First-principles data

Calculations on wurtzite AlN alloyed with Mg and Mo at 12.5% and 4.17% of the cation sites, respectively (zero stress, one Al40Mg6Mo2N48 SQS supercell, coherent switching path through the planar layered-hexagonal structure) with HSE06 on r2SCAN+rVV10 geometries (remark: not checked against measurements) yield a switching barrier of 136.6 meV per formula unit.

Calculations on polar orthorhombic (Pca21) Hf0.75Zr0.25O2 with uncompensated vacancies on 4.69% of the O sites (stress-free, one quasi-random Hf24Zr8O61 cell, lowest unconstrained path found for polarization reversal in 32 formula units) with r2SCAN+rVV10 (remark: not checked against measurements; the saddle is unconfirmed; a path that begins at a vacancy wasn't tried) yield a switching barrier of 60.8 meV per formula unit.

Calculations on Sc-doped wurtzite AlN with Sc on 16.7% of cation sites ((0001) film, -2% biaxial strain, Al40Sc8N48 SQS cell, homogeneous polarization switching via the h-BN-like structure) with r2SCAN+rVV10 (remark: not checked against measurements) yield a switching barrier of 493.4 meV per formula unit and an energy of the reversed state relative to the start, with the dopants left in place of 1.5 meV per formula unit.

Calculations on Pca21-phase HfO2 doped with 6.25% Al and 3.12% Ti (cation-site basis) and containing 1.56% compensating O vacancies (O-site basis) (zero stress, single Hf29Al2TiO63 SQS, homogeneous polarization switching via the tetragonal phase) with DFT-PBEsol (remark: not checked against measurements; the tetragonal structure is distorted) yield a switching barrier of 69.0 meV per formula unit, an energy of the reversed state relative to the start, with the dopants left in place of 39.5 meV per formula unit and a spontaneous polarization (half the charge switched along c) of 46.3 μC/cm².

Calculations on ZrO2:Ca (Pca2₁, 3.12% cation-site substitution, 1.56% of O sites vacant for charge balance) ((001) film, +1% biaxial strain, Zr31CaO63 SQS cell, homogeneous polarization switching via Pbcm with O crossing the cation planes) with DFT (LDA) (remark: not checked against measurements) yield a switching barrier of 132.4 meV per formula unit, an energy of the reversed state relative to the start, with the dopants left in place of -0.1 meV per formula unit and a spontaneous polarization (half the charge switched along c) of 65.5 μC/cm².

Calculations on ZrO2:Sc (Pca2₁, 6.25% cation-site substitution, 1.56% of O sites vacant for charge balance) ((001) film, +1% biaxial strain, one Zr30Sc2O63 SQS, lowest-barrier unconstrained switching path found, 32 f.u.) with DFT-r2SCAN (remark: not checked against measurements; the path passes a structure below both polar states) yield a switching barrier of 20.0 meV per formula unit.

Calculations on Lu-doped wurtzite Al0.83Sc0.17N with Lu on 8.33% of cation sites (zero stress, one Al36Sc8Lu4N48 SQS supercell, coherent switching path through the planar layered-hexagonal structure) with HSE06 on r2SCAN+rVV10 geometries (remark: not checked against measurements) yield a switching barrier of 138.8 meV per formula unit.

With DFT-PBEsol, we obtain for polar orthorhombic (Pca21) HfO2 with Sn on 6.25% of the cation sites (stress-free, one quasi-random Hf30Sn2O64 cell, uniform polarization reversal with oxygen crossing the cation planes, through Pbcm) (remark: not checked against measurements) a switching barrier of 168.6 meV per formula unit, an energy of the reversed state relative to the start, with the dopants left in place of 0.2 meV per formula unit and a spontaneous polarization (half the charge switched along c) of 69.2 μC/cm².

With DFT-PBEsol, we obtain for polar orthorhombic (Pca21) ZrO2 with Ge on 6.25% of the cation sites ((001) film at -2% biaxial strain, one quasi-random Zr30Ge2O64 cell, lowest unconstrained path found for polarization reversal in 32 formula units) (remark: not checked against measurements; the path passes a structure below both polar states) a switching barrier of 8.8 meV per formula unit.

Calculations on polar orthorhombic (Pca21) Hf0.5Zr0.5O2 with Y on 12.5% of the cation sites, Ce on 6.25% of the cation sites and compensating vacancies on 3.12% of the O sites (stress-free, one quasi-random Hf13Zr13Y4Ce2O62 cell, uniform polarization reversal with oxygen crossing the cation planes, through Pbcm) with r2SCAN+rVV10 (remark: not checked against measurements; the polar phase is strongly distorted; a more distorted form of the stress-free polar phase is lower) yield a switching barrier of 137.7 meV per formula unit, an energy of the reversed state relative to the start, with the dopants left in place of 52.5 meV per formula unit and a spontaneous polarization (half the charge switched along c) of 75.4 μC/cm².

Calculations on B-doped wurtzite GaN with B on 8.33% of cation sites (zero stress, single Ga44B4N48 SQS, lowest-energy unconstrained switching path found, 48 f.u. reversed) with r2SCAN+rVV10 (remark: not checked against measurements) yield a switching barrier of 116.5 meV per formula unit.

Calculations on Y-doped wurtzite GaN with Y on 41.7% of cation sites (zero stress, one Ga28Y20N48 SQS supercell, coherent switching path through the planar layered-hexagonal structure) with HSE06 on r2SCAN+rVV10 geometries (remark: not checked against measurements) yield a switching barrier of 182.3 meV per formula unit.

Calculations on Hf0.5Zr0.5O2:La (Pca2₁, 6.25% cation-site substitution, 1.56% of O sites vacant for charge balance) ((001) film, +2% biaxial strain, one Hf15Zr15La2O63 SQS, lowest-barrier unconstrained switching path found, 32 f.u.) with DFT (LDA) (remark: not checked against measurements) yield a switching barrier of 33.3 meV per formula unit.

Calculations on HfO2:Ba (Pca2₁, 3.12% cation-site substitution, 1.56% of O sites vacant for charge balance) ((111) film, +1% biaxial strain, one Hf31BaO63 SQS, lowest-barrier unconstrained switching path found, 32 f.u.) with DFT-PBEsol (remark: not checked against measurements) yield a switching barrier of 52.3 meV per formula unit.

Calculations on Y-doped wurtzite GaN with Y on 50% of cation sites (zero stress, single Ga24Y24N48 SQS, lowest-energy unconstrained switching path found, 48 f.u. reversed) with DFT (LDA) (remark: not checked against measurements) yield a switching barrier of 37.6 meV per formula unit.

Calculations on w-Al0.67Sc0.33N with 6.25% Hf and 2.08% compensating vacancies on the cation sublattice (zero stress, one Al28Sc16Hf3N48 SQS supercell, coherent switching path through the planar layered-hexagonal structure) with DFT-r2SCAN (remark: not checked against measurements) yield a switching barrier of 64.7 meV per formula unit, an energy of the reversed state relative to the start, with the dopants left in place of 8.4 meV per formula unit and a spontaneous polarization (half the charge switched along c) of 94.9 μC/cm².

With DFT (LDA), we obtain for ZrO2:Ba (Pca2₁, 3.12% cation-site substitution, 1.56% of O sites vacant for charge balance) ((001) film, -1% biaxial strain, one Zr31BaO63 SQS, lowest-barrier unconstrained switching path found, 32 f.u.) (remark: not checked against measurements) a switching barrier of 30.0 meV per formula unit.

Calculations on polar orthorhombic (Pca21) HfO2 with B on 6.25% of the cation sites and compensating vacancies on 1.56% of the O sites (stress-free, one quasi-random Hf30B2O63 cell, uniform polarization reversal with the polar and spacer layers swapping roles) with HSE06 on r2SCAN+rVV10 geometries (remark: not checked against measurements; the band's highest image may be no saddle; may be too low, as this method's own top may lie elsewhere; another path to the same state is lower) yield a switching barrier of 48.5 meV per formula unit.

Calculations on wurtzite Al0.75Sc0.25N with La on 8.33% of the cation sites ((0001) film at -2% biaxial strain, one quasi-random Al32Sc12La4N48 cell, lowest unconstrained path found for polarization reversal in 48 formula units) with DFT (LDA) (remark: not checked against measurements) yield a switching barrier of 60.7 meV per formula unit.

Calculations on wurtzite AlN with Mg on 16.7% of the cation sites and V on 8.33% of the cation sites (stress-free, one quasi-random Al36Mg8V4N48 cell, uniform polarization reversal through the layered hexagonal structure) with r2SCAN+rVV10 (remark: not checked against measurements) yield a switching barrier of 146.9 meV per formula unit, an energy of the reversed state relative to the start, with the dopants left in place of 6.9 meV per formula unit and a spontaneous polarization (half the charge switched along c) of 131.2 μC/cm².

Calculations on Pca21-phase HfO2 doped with 12.5% La and 6.25% Ti (cation-site basis) and containing 3.12% compensating O vacancies (O-site basis) (zero stress, single Hf26La4Ti2O62 SQS, lowest-energy unconstrained switching path found, 32 f.u. reversed) with DFT-PBEsol (remark: not checked against measurements; the polar phase is strongly distorted; its saddle is one of uniform reversal) yield a switching barrier of 17.2 meV per formula unit.

Calculations on wurtzite GaN alloyed with Zn and Ti at 12.5% and 12.5% of the cation sites, respectively (zero stress, one Ga36Zn6Ti6N48 SQS supercell, coherent switching path through the planar layered-hexagonal structure) with HSE06 on r2SCAN+rVV10 geometries (remark: not checked against measurements) yield a switching barrier of 335.9 meV per formula unit.

With DFT-PBEsol, we obtain for nitrogen-doped polar orthorhombic HfO2 (space group Pca2_1), N on 3.12% of anion sites, compensating V_O on 1.56% of O sites (unstressed, Hf32O61N2 simulation cell, polarization switching of 32 f.u. along the lowest unconstrained path identified) (remark: not checked against measurements) a switching barrier of 51.7 meV per formula unit.

Calculations on Y-doped wurtzite AlN with Y on 33.3% of cation sites (zero stress, one Al32Y16N48 SQS supercell, coherent switching path through the planar layered-hexagonal structure) with r2SCAN+rVV10 (remark: not checked against measurements) yield a switching barrier of 208.0 meV per formula unit and an energy of the reversed state relative to the start, with the dopants left in place of 1.2 meV per formula unit.

With HSE06 on r2SCAN+rVV10 geometries, we obtain for Lu-doped wurtzite AlN with Lu on 8.33% of cation sites ((0001) film, -1% biaxial strain, one Al44Lu4N48 SQS, lowest-barrier unconstrained switching path found, 48 f.u.) (remark: not checked against measurements) a switching barrier of 76.0 meV per formula unit.

Calculations on HfO2:Ce (Pca2₁, Ce on 6.25% of cation sites) ((001) epitaxial film, biaxial strain of -1%, alloy modelled by one Hf30Ce2O64 SQS, spatially uniform switching where the spacer layers turn polar and the polar layers turn into spacers) with HSE06 on r2SCAN+rVV10 geometries (remark: not checked against measurements) yield a switching barrier of 67.9 meV per formula unit.

With DFT-PBEsol, we obtain for wurtzite GaN with La on 16.7% of the cation sites ((0001) film at 0% biaxial strain, one quasi-random Ga40La8N48 cell, uniform polarization reversal through the layered hexagonal structure) (remark: not checked against measurements) a switching barrier of 423.4 meV per formula unit, an energy of the reversed state relative to the start, with the dopants left in place of 8.9 meV per formula unit and a spontaneous polarization (half the charge switched along c) of 119.8 μC/cm².

With DFT-PBEsol, we obtain for Ga-doped wurtzite Al0.75Sc0.25N with Ga on 8.33% of cation sites ((0001) film, +2% biaxial strain, Al32Sc12Ga4N48 SQS cell, homogeneous polarization switching via the h-BN-like structure) (remark: not checked against measurements) a switching barrier of 145.4 meV per formula unit and an energy of the reversed state relative to the start, with the dopants left in place of 4.1 meV per formula unit.

Calculations on polar Pca2₁ orthorhombic Hf0.5Zr0.5O2 ((111) film, -1% biaxial strain, one Hf16Zr16O64 SQS, lowest-barrier unconstrained switching path found, 32 f.u.) with r2SCAN+rVV10 (remark: not checked against measurements) yield a switching barrier of 39.2 meV per formula unit.

With DFT-PBEsol, we obtain for Gd-doped wurtzite Ga0.75Sc0.25N with Gd on 12.5% of cation sites (zero stress, single Ga30Sc12Gd6N48 SQS, lowest-energy unconstrained switching path found, 48 f.u. reversed) (remark: not checked against measurements) a switching barrier of 63.7 meV per formula unit.

With DFT-r2SCAN, we obtain for Gd-doped wurtzite Ga0.75Sc0.25N with Gd on 4.17% of cation sites (zero stress, single Ga34Sc12Gd2N48 SQS, lowest-energy unconstrained switching path found, 48 f.u. reversed) (remark: not checked against measurements) a switching barrier of 82.9 meV per formula unit.

Calculations on Hf0.5Zr0.5O2:Sc (Pca2₁, 6.25% cation-site substitution, 1.56% of O sites vacant for charge balance) ((111) epitaxial film, biaxial strain of -2%, alloy modelled by one Hf15Zr15Sc2O63 SQS, spatially uniform switching via a tetragonal structure) with r2SCAN+rVV10 (remark: not checked against measurements) yield a switching barrier of 37.0 meV per formula unit, an energy of the reversed state relative to the start, with the dopants left in place of 4.3 meV per formula unit, a spontaneous polarization (half the charge switched along c) of 53.4 μC/cm² and a spontaneous polarization (normal to the film) of 31.8 μC/cm².